{"compound": "La2RhAuGa", "space_group": "P21/m", "method": "r²SCAN", "mean Bader atomic volume of lanthanum [Å^3]": 23.2, "mean Bader atomic volume of rhodium [Å^3]": 24.1, "mean Bader atomic volume of gold [Å^3]": 31.3, "mean Bader atomic volume of gallium [Å^3]": 18.6}
{"compound": "Cs2CaPu3O12", "space_group": "P-1", "method": "r2SCAN+U", "mean Bader atomic volume of cesium [Å^3]": 40.7, "mean Bader atomic volume of calcium [Å^3]": 11.8, "mean Bader atomic volume of plutonium [Å^3]": 13.5, "mean Bader atomic volume of oxygen [Å^3]": 16.8}
{"compound": "MgCdGe2O6", "space_group": "C2/c", "method": "r²SCAN", "mean Bader atomic volume of magnesium [Å^3]": 4.9, "mean Bader atomic volume of cadmium [Å^3]": 13.6, "mean Bader atomic volume of germanium [Å^3]": 8.0, "mean Bader atomic volume of oxygen [Å^3]": 14.3}
{"compound": "FrSF5", "space_group": "Pnma", "method": "r²SCAN", "mean Bader atomic volume of francium [Å^3]": 41.0, "mean Bader atomic volume of sulfur [Å^3]": 11.1, "mean Bader atomic volume of fluorine [Å^3]": 15.8}
{"compound": "Li3PuTi2Se6", "space_group": "C2/m", "method": "r²SCAN", "mean Bader atomic volume of lithium [Å^3]": 3.9, "mean Bader atomic volume of plutonium [Å^3]": 20.5, "mean Bader atomic volume of titanium [Å^3]": 10.9, "mean Bader atomic volume of selenium [Å^3]": 32.6}
{"compound": "TlIn3S5", "space_group": "C2/m", "method": "r²SCAN", "mean Bader atomic volume of thallium [Å^3]": 33.2, "mean Bader atomic volume of indium [Å^3]": 15.6, "mean Bader atomic volume of sulfur [Å^3]": 27.7}
{"compound": "YScCu4", "space_group": "F-43m", "method": "r²SCAN", "mean Bader atomic volume of yttrium [Å^3]": 15.3, "mean Bader atomic volume of scandium [Å^3]": 12.1, "mean Bader atomic volume of copper [Å^3]": 16.9}
{"compound": "GdPd2Ga", "space_group": "Pnma", "method": "r²SCAN", "mean Bader atomic volume of gadolinium [Å^3]": 17.4, "mean Bader atomic volume of palladium [Å^3]": 21.0, "mean Bader atomic volume of gallium [Å^3]": 14.6}
{"compound": "GaHf4S8", "space_group": "F-43m", "method": "r²SCAN", "mean Bader atomic volume of gallium [Å^3]": 15.1, "mean Bader atomic volume of hafnium [Å^3]": 12.7, "mean Bader atomic volume of sulfur [Å^3]": 27.0}
{"compound": "C12H24N2O2", "space_group": "P21/c", "method": "r2SCAN+rVV10", "mean Bader atomic volume of carbon [Å^3]": 7.6, "mean Bader atomic volume of hydrogen [Å^3]": 6.1, "mean Bader atomic volume of oxygen [Å^3]": 16.1, "mean Bader atomic volume of nitrogen [Å^3]": 11.2}
{"compound": "BaMn2Al9", "space_group": "P6/mmm", "method": "r²SCAN", "mean Bader atomic volume of barium [Å^3]": 28.0, "mean Bader atomic volume of manganese [Å^3]": 33.1, "mean Bader atomic volume of aluminum [Å^3]": 14.6}
{"compound": "K2InPuO6", "space_group": "Fm-3m", "method": "r2SCAN+U", "mean Bader atomic volume of potassium [Å^3]": 17.3, "mean Bader atomic volume of indium [Å^3]": 11.5, "mean Bader atomic volume of plutonium [Å^3]": 12.8, "mean Bader atomic volume of oxygen [Å^3]": 14.2}
{"compound": "LaCuNb2O7Cl", "space_group": "Pbam", "method": "r2SCAN+U", "mean Bader atomic volume of lanthanum [Å^3]": 17.0, "mean Bader atomic volume of copper [Å^3]": 11.7, "mean Bader atomic volume of niobium [Å^3]": 9.4, "mean Bader atomic volume of oxygen [Å^3]": 14.3, "mean Bader atomic volume of chlorine [Å^3]": 29.4}
{"compound": "TiTa6Nb", "space_group": "Amm2", "method": "r²SCAN", "mean Bader atomic volume of titanium [Å^3]": 11.8, "mean Bader atomic volume of tantalum [Å^3]": 19.0, "mean Bader atomic volume of niobium [Å^3]": 18.0}
{"compound": "FrAmO2(NO3)3", "space_group": "R-3c", "method": "r²SCAN", "mean Bader atomic volume of francium [Å^3]": 40.2, "mean Bader atomic volume of americium [Å^3]": 14.1, "mean Bader atomic volume of nitrogen [Å^3]": 6.1, "mean Bader atomic volume of oxygen [Å^3]": 16.7}
{"compound": "Cu3ZnCr8Se16", "space_group": "R3m", "method": "r²SCAN", "mean Bader atomic volume of copper [Å^3]": 14.9, "mean Bader atomic volume of zinc [Å^3]": 14.6, "mean Bader atomic volume of chromium [Å^3]": 10.6, "mean Bader atomic volume of selenium [Å^3]": 26.3}
{"compound": "LiMnAlO4", "space_group": "Imma", "method": "r2SCAN+U", "mean Bader atomic volume of lithium [Å^3]": 3.0, "mean Bader atomic volume of manganese [Å^3]": 6.7, "mean Bader atomic volume of aluminum [Å^3]": 3.2, "mean Bader atomic volume of oxygen [Å^3]": 13.0}
{"compound": "TlAl(SO4)2 (thallium aluminum sulfate)", "space_group": "P-3m1", "method": "r²SCAN", "mean Bader atomic volume of thallium [Å^3]": 30.0, "mean Bader atomic volume of aluminum [Å^3]": 3.1, "mean Bader atomic volume of sulfur [Å^3]": 3.4, "mean Bader atomic volume of oxygen [Å^3]": 15.5}
{"compound": "Na6Sr3P4S16", "space_group": "R3m", "method": "r²SCAN", "mean Bader atomic volume of sodium [Å^3]": 10.1, "mean Bader atomic volume of strontium [Å^3]": 19.1, "mean Bader atomic volume of phosphorus [Å^3]": 10.4, "mean Bader atomic volume of sulfur [Å^3]": 32.0}
{"compound": "Ba12Pt5In", "space_group": "C2/m", "method": "r2SCAN+rVV10", "mean Bader atomic volume of barium [Å^3]": 46.3, "mean Bader atomic volume of platinum [Å^3]": 43.8, "mean Bader atomic volume of indium [Å^3]": 64.3}
{"compound": "ordered KBr0.625Cl0.375", "space_group": "R-3m", "method": "r2SCAN+rVV10", "mean Bader atomic volume of potassium [Å^3]": 21.7, "mean Bader atomic volume of bromine [Å^3]": 46.9, "mean Bader atomic volume of chlorine [Å^3]": 40.8}
{"compound": "LaPtCuGa5", "space_group": "Imm2", "method": "r²SCAN", "mean Bader atomic volume of lanthanum [Å^3]": 22.6, "mean Bader atomic volume of platinum [Å^3]": 23.6, "mean Bader atomic volume of copper [Å^3]": 15.5, "mean Bader atomic volume of gallium [Å^3]": 16.6}
{"compound": "Hg2USe2", "space_group": "C2/m", "method": "r2SCAN+rVV10", "mean Bader atomic volume of mercury [Å^3]": 28.5, "mean Bader atomic volume of uranium [Å^3]": 21.4, "mean Bader atomic volume of selenium [Å^3]": 31.5}
{"compound": "Ta4V2Ga3C3", "space_group": "C2/c", "method": "r²SCAN", "mean Bader atomic volume of tantalum [Å^3]": 13.6, "mean Bader atomic volume of vanadium [Å^3]": 9.6, "mean Bader atomic volume of gallium [Å^3]": 18.2, "mean Bader atomic volume of carbon [Å^3]": 10.9}